With DFT-PBE, we obtain for the (010) surface of Ta5NbC6 [C2/m] (14.3 Å film) a ⟨d_NN⟩ of 2.187 angstrom, a vertical distance between the film's topmost and bottommost nuclei of 12.70 angstrom and a closest atom–atom distance of 2.096 angstrom.
With PBE+D3(BJ), we obtain for the (11-20) surface plane of Ag2BiLi4Pb [No. 160] (7.1 Å film) (remark: doubtful: it includes the strain energy of another functional's geometry) a surface energy γ of 0.93 J/m2.
With rSCAN, we obtain for a neutral Ge vacancy (site 2 of 3) in Ge3Si7 [P1] (30-atom cell) a calculated energy separation between the highest filled and lowest empty states of 0.000 eV.
Calculations on the (010) surface plane of AsGa4P2Sb [No. 8] (6.0 Å film) with DFT (LDA) (remark: doubtful: it includes the strain energy of another functional's geometry) yield a surface energy γ of 0.83 J/m2.
Calculations on the (11-20) surface plane of ordered Ge0.75Si0.25 [No. 160] (11.8 Å film, hydrogen-capped) with PBEsol+D3(BJ)-ATM yield an electron affinity (EA) of 3.48 eV.
Calculations on As substituting for O (site 1 of 6) in LaGd3O6 [Pm] (1 in 18) with DFT-PBE yield a total spin magnetic moment of the cell of 64 μ_B and a largest local magnetic moment (spin contribution) of 6.800 μ_B.
With DFT (LDA), we obtain for the (010) surface plane of ordered TaAs0.5P0.5 [No. 44] (6.8 Å film) an electron work function of 4.97 eV.
Calculations on the point defect V_Hf⁰ in HfReSi [No. 157] (27-atom cell, from the pure elements) with PET-OMAD-S (machine-learned potential) yield a defect formation enthalpy ΔH_f of 4.65 eV.
With DFT-PBEsol, we obtain for the (11-20) surface plane of Al6CoCu2Ni [No. 156] (6.1 Å film) (remark: doubtful) a D(E) averaged from about 0.2 eV below to about 0.2 eV above E_F of 0.483 states/eV per atom.
With MACE-MPA-0+D3(BJ) (machine-learned potential), we obtain for ordered In0.5Ga0.5Te [No. 187] a shear modulus (VRH average) of 11.98 GPa, a Hill-averaged Young's modulus of 30.49 GPa, an elastic tensor component C11 of 54.13 GPa, an elastic tensor component C12 of 21.35 GPa, an elastic tensor component C13 of 8.17 GPa and an elastic tensor component C33 of 30.27 GPa.
Calculations on a sheet of Sc4COCl4 [P2/m] (1 layer) with PBE+D3(BJ) yield an electron work function of 4.35 eV.
With DFT-PBEsol, we obtain for Al5GaN6 [No. 157] a calculated bandgap energy of 3.72 eV.
Calculations on the (11-20) surface plane of AsBrNaY [No. 160] (4.1 Å film) with r2SCAN+rVV10 yield an ionization energy of 4.41 eV.
Calculations on AlAs3GaIn [No. 156] with DFT-PBEsol yield a bulk modulus of 66 GPa.
Calculations on the (010) surface plane of MgO6V2 [No. 12] (6.9 Å film) with BLYP (remark: doubtful: it includes the strain energy of another functional's geometry) yield a surface energy γ of 0.30 J/m2.
With PET-OMat-S (machine-learned potential), we obtain for the (010) surface plane of NiPdSi2 [No. 26] (17.5 Å film) a surface energy γ of 1.52 J/m2.